Formula & System & Theory & Remark & Result \\
\hline
hydroxylated monoclinic HfO2(-111), with 2.3 terminal OH and 2.3 bridging OH per nm² & reaction O-H* + Ru(tmm)(CO)3 → O-Ru(CO)3(tmm·H)* (Ru(tmm)(CO)3 = tricarbonyl(trimethylenemethane)ruthenium), 1.31 nm² cell & HSE06-D3(BJ)//r2SCAN+rVV10 & r2SCAN+rVV10 missed its lab check on barriers; a lower path may exist; the adsorbed and transition states count from slightly different forms of the surface; the reference surface relaxed to a lower form; the surface rearranged as it relaxed & activation barrier from the adsorbed state 1.36 eV \\
bare (100) face of TiN & reaction Ru(tmm)(CO)3 → Ru(tmm)(CO)2* + CO* (Ru(tmm)(CO)3 = tricarbonyl(trimethylenemethane)ruthenium) at a full inhibitor layer of isopropanol (bound by iPrOH → C3H7O* + ½ H2; 5.0 per nm²), less one molecule per cell,, 1.78 nm² cell & r2SCAN+rVV10 & not checked against measurements & reaction energy from the separated reactants to the adsorbed products 0.34 eV \\